First-principles data

Cu$_4$PdHf (No. 216) by PET-OMat-S (machine-learned potential) => VRH shear modulus G 57.44 GPa, Young's modulus E in the Hill approximation 153.0 GPa, elastic stiffness constant C$_{11}$ 228.8 GPa, elastic stiffness constant C$_{12}$ 112.8 GPa, elastic stiffness constant C$_{44}$ 57.08 GPa, Hill-averaged Poisson ratio 0.332
Nb3WCN2 (Imm2) by PET-MAD-S 1.6 (machine-learned potential) => VRH shear modulus G 113.2 GPa, Young's modulus E in the Hill approximation 298.1 GPa, Hill-averaged Poisson ratio 0.316, polycrystalline longitudinal sound velocity 6.476 km s⁻¹, shear sound speed (polycrystalline) 3.358 km s⁻¹, Debye temperature from elastic wave velocities 490.5 K